Calculated properties

| formula | space group | case | method | average displacement of first-nearest-neighbor atoms away from the defect site [Å] | largest atomic shift in the host crystal [Å] |
|---|---|---|---|---|---|
| Nb3W | R-3m | neutral W-on-Nb antisite, 32-atom cell | r²SCAN | -0.026 | 0.029 |